Computed values

Zr<sub>3</sub>AlS (space group Cmcm), neutral S interstitial, calculated in a cell of 30 atoms by HSE06 → density of states within about 0.4 eV of the Fermi energy 0.408 states/eV per atom
CaTaAs<sub>2</sub> (space group R-3m) by SOGGA11 → density of states within about 0.4 eV of the Fermi energy 0.447 states/eV per atom
HfTi<sub>2</sub>VSe<sub>8</sub> (space group P2/m) by r²SCAN+D3(BJ) → density of states within about 0.4 eV of the Fermi energy 0.331 states/eV per atom, spin polarisation in the vicinity of the Fermi level 58.44 %, largest single-site spin moment (m<sub>max</sub>) 1.476 Bohr magnetons
Zn<sub>3</sub>In<sub>2</sub>Ge<sub>3</sub>N<sub>8</sub> (space group Cmm2), O-on-N substitution (next to 1 In and 3 Zn), 1 in every 16 substituted by mBEEF → density of states within about 0.4 eV of the Fermi energy 0.079 states/eV per atom
Nb<sub>3</sub>Au (space group P4/mmm), Ag-on-Au substitution, 1 in every 8 substituted by r2SCAN → density of states within about 0.4 eV of the Fermi energy 0.865 states/eV per atom
rhombohedral barium bismuthate by PBEsol (remark: doubtful: the average over energy may be far from the value at the Fermi level itself, and can even change the other way) → density of states within about 0.4 eV of the Fermi energy 0.079 states/eV per atom
Nb<sub>5</sub>Pt<sub>3</sub>O (space group P6<sub>3</sub>/mcm), neutral Pt on the Nb site (8-fold site), calculated in a cell of 36 atoms by LDA → density of states within about 0.4 eV of the Fermi energy 0.680 states/eV per atom
Y<sub>2</sub>PtAl<sub>6</sub>Ge<sub>4</sub> (space group R-3m) by r2SCAN → density of states within about 0.4 eV of the Fermi energy 0.211 states/eV per atom
SrCaAg (space group I4mm) by r2SCAN → density of states within about 0.4 eV of the Fermi energy 0.839 states/eV per atom
La<sub>2</sub>BiO<sub>2</sub> (space group I4/mmm), B-on-O substitution, with 25% boron by PBEsol → density of states within about 0.4 eV of the Fermi energy 0.325 states/eV per atom
VMoC (space group P3m1), neutral Mo vacancy, calculated in a cell of 27 atoms by PBEsol → density of states within about 0.4 eV of the Fermi energy 0.551 states/eV per atom
MnCoCuAl (space group F-43m) by PBEsol → density of states within about 0.4 eV of the Fermi energy 0.738 states/eV per atom, spin polarisation in the vicinity of the Fermi level -15.74 %, largest single-site spin moment (m<sub>max</sub>) 3.007 Bohr magnetons, mixing energy relative to MnCo<sub>2</sub>Al and MnCu<sub>2</sub>Al in the Fm-3m structure 57.79 meV atom⁻¹
Ru5CoAl6 (space group P4/mmm), neutral Ru vacancy (site 1 of 3), 24-atom cell by LDA → density of states within about 0.4 eV of the Fermi energy 0.708 states/eV per atom
HfTi<sub>3</sub>Al<sub>2</sub> (space group P-3m1) by HSE06 → density of states within about 0.4 eV of the Fermi energy 0.695 states/eV per atom, G<sub>VRH</sub> 78.19 GPa, VRH Young's modulus 193.8 GPa, elastic stiffness constant C<sub>11</sub> 231.9 GPa, elastic stiffness constant C<sub>12</sub> 99.44 GPa, elastic stiffness constant C<sub>13</sub> 54.85 GPa
Ni5GeS2 (space group I4/mmm) by LDA → density of states within about 0.4 eV of the Fermi energy 0.600 states/eV per atom
CsKIn<sub>2</sub>Pb<sub>2</sub> (space group P4mm), neutral Cs interstitial, calculated in a cell of 24 atoms by r2SCAN (remark: doubtful) → density of states within about 0.4 eV of the Fermi energy 0.198 states/eV per atom